Compound & System & Theory & Remark & Solute binding energy relative to a substitutional site in bulk WSi2, negative if bound [eV] \\
\hline
substitutional Cu on W sites at the (112)[1-10] symmetric tilt grain boundary of C11b-WSi2 & solute at the W site with the most free volume, 1 atom per 0.82 nm² & r²SCAN & not checked against measurements & -0.38 \\